formula; symmetry; case; experimental value; theory; remark; ω_max(Γ) [cm⁻¹]
orthorhombic WV3N4; Cmm2; -; -; PET-OMat-S (machine-learned potential); without LO-TO splitting; 664
Sc2SbBi; P63/mmc; at 1 GPa; -; PET-OMat-S (machine-learned potential); without LO-TO splitting; 239
tetragonal Ca2MgNAs; P4/mmm; -; -; PET-OMAD-S (machine-learned potential); without LO-TO splitting; 570
zinc-blende cadmium selenide; F-43m; +1.5% [110] uniaxial strain; unstrained CdSe (zincblende, F-43m): zone-centre TO phonon = 169 cm⁻¹ (300 K); bond-order (force field); without LO-TO splitting; 226
tetragonal AlGa2PAs2; I-4m2; +3% [100] uniaxial strain; -; r2SCAN+D4; without LO-TO splitting; 390
hexagonal KIF2; P6_3/mmc; (10-10) biaxial strain, ε = +1.5%; -; HSE06 hybrid DFT; without LO-TO splitting; 472
Ti2IrAg; P4/mmm; -; -; MACE-MPA-0 (machine-learned potential); without LO-TO splitting; 255
orthorhombic Pt2Ag3; Immm; -; -; SevenNet-l3i5 (machine-learned potential); without LO-TO splitting; 160
orthorhombic CdSbP; I2_12_12_1; -; -; PET-OMAD-S (machine-learned potential); without LO-TO splitting; 329
orthorhombic Cs2ZnO2; Ibam; -; -; DFT (PBEsol); without LO-TO splitting; 457
tetragonal Sn3HfO8; P-4m2; pressure: 2.5 GPa; -; HSE12s; without LO-TO splitting; 801
CoPd3; P4/mmm; +2% biaxial strain in the (001) plane; -; r2SCAN meta-GGA; without LO-TO splitting; 235
Pd4CuIn3; P4/mmm; -; -; DFT (PBEsol); without LO-TO splitting; 186
Zr6WPt; I4/mmm; -; -; r2SCAN meta-GGA; without LO-TO splitting; 203
MgZrCuAg; F-43m; -; -; DFT (PBEsol); without LO-TO splitting; 256
cubic LiTiIrSn; F-43m; -; -; AM05; without LO-TO splitting; 415